According to vdW-DF, ZrSnS3Se (space group P3m1, no. 156) (ε_[1-100] = +1.5%, uniaxial) (remark: doubtful) has an electron effective mass of 0.47 m₀.

According to PBE+U, Rb5KCo2O5 (space group Cm, no. 8) has a magnetic moment of 0.00 μB/atom.

According to GGA-PBE, MgBeTe4 (space group P21/c) has a unit-cell edge length a of 6.782 Å, a b of 6.842 Å, a c lattice constant of 6.830 Å, a density of 5.698 g cm⁻³, a mean nearest-neighbour distance of 2.723 Å and a conventional unit-cell parameter β of 90.10 deg.

At the GGA-PBE level, chalcopyrite lithium indium telluride shows a Hill shear modulus of 10.69 GPa, a Hill Young's modulus EH of 27.86 GPa, an elastic constant C11 of 31.47 GPa, an elastic constant C12 of 17.42 GPa and an elastic constant C13 of 20.01 GPa.

According to GGA-PBEsol, B2AlSb3 (space group C2221, no. 20) has a bulk modulus B of 81 GPa.

At the r²SCAN level, WNbCN (space group Pm, no. 6) shows a formation energy per atom of -0.41 eV per atom.

At the GGA-PBE level, MnCoPd3Pt3 (space group Pmm2, no. 25) (strained +2.25% in shear between [010] and [100]) shows a DOS near EF (about ±0.2 eV) of 1.127 states/eV per atom, a spin polarisation near the Fermi level of -32.97 %, a maximum local spin moment of 3.861 μB, an energy relative to the unstrained structure of 2.509 meV per atom and a tangential stress of 2.421 GPa.

At the GGA-PBE level, B4P3N (space group P-43m) (remark: doubtful) shows a low-frequency dielectric constant of 9.6.

According to GGA-PBE, Fe3Hf2Si2P2 (space group Cmce, no. 64) has a maximum local spin moment of 0.000 μB.

According to optB88-vdW, Ti3ReS5Se3 (space group P3m1, no. 156) has a DOS near EF (about ±0.4 eV) of 0.424 states/eV per atom.

According to GGA-PBEsol, cubic strontium titanate (space group Pm-3m, no. 221) has a minimum optical phonon frequency ω_min at the Γ point (imaginary modes negative) of -78.95 cm-1 and an average high-frequency dielectric constant of 6.322. As measured, SrTiO3 (Pm-3m) has an electronic permittivity of 5.2 (perovskite).

According to SevenNet-l3i5 (machine-learned potential), CrMnSb2 (space group Pnnm, no. 58) has a minimum optical phonon frequency ω_min at the Γ point (imaginary modes negative) of 40.39 cm-1.

According to GGA-PBE, VHI (space group P63/mmc, no. 194) (at 4 GPa) has a cell volume per atom of 21.7 Å^3/atom.

At the PET-OMat-S (machine-learned potential) level, TaTi3Si4 (space group Pmmm, no. 47) (ε_[001] = +2%, uniaxial) shows an energy relative to the unstrained structure of 3.249 meV per atom and a uniaxial tensile stress (negative in compression) of 3.547 GPa.

According to PET-OMAD-S (machine-learned potential), Zn6SnGe (space group Pmm2) has a cell volume per atom of 16.7 Å^3/atom.

At the GGA-PBE level, Al4P3As (space group P-4m2) (+2.25% biaxial strain in the (001) plane) shows a (001) out-of-plane strain of -2.242 %.